DFT results

At the r²SCAN level, ordered ScTe0.5Se0.5 (R-3m, No. 166) shows an E_f of -1.57 eV/atom. According to MS2, ScCu4Al (F-43m, No. 216) (remark: doubtful: it includes the strain energy of another functional's geometry) has an E_f of -0.32 eV/atom. According to PBEsol, MgNi3Ag2 (P-3m1) has an E_f of 0.12 eV/atom. At the SevenNet-l3i5 (machine-learned potential) level, AgTl2TaO4 (Cm, No. 8) shows an E_f of -1.49 eV/atom. At the PET-OMat-S+D3(BJ) (machine-learned potential) level, CsZnAs (P-6m2, No. 187) shows an E_f of -0.39 eV/atom. At the PBEsol level, BaMgPt2Al (I-4m2, No. 119) shows an E_f of -0.79 eV/atom. At the r²SCAN+rVV10 level, ordered Cd0.25Hg0.25Zn0.5S (R3m, No. 160) shows an E_f of -0.75 eV/atom. At the r²SCAN level, CaNiLiGa (R3m) shows an E_f of -0.30 eV/atom.